Compound, Case, Theory, Remark, Isotropic hyperfine coupling to arsenic-75 [MHz], ⁷⁵As anisotropic HFCC (A∥ − A_iso)/2 [MHz]
GaAs, "nearest-neighbor B_Ga–V_Ga pair, charge -1, spin 1, about Cs symmetry, nucleus: As with 3 Ga at 2.44 to 2.46 Å, 3.78 Å from the atom with the most spin, mean of 2 alike", PBEsol on HSE06 geometries, the isotropic part lacks core polarization; in a test radical the isotropic part was over 25% off the all-electron value, 161, 39.9